DFT results

formula  space group  functional  remark  total Fermi surface area, summed over both spins [Å⁻²]  average Fermi velocity [×10⁵ m/s]  Fermi-level DOS per atom [states/(eV atom)]
LuGe2  Cmcm  HSE06  not checked against measurements  23.6  9.99  0.331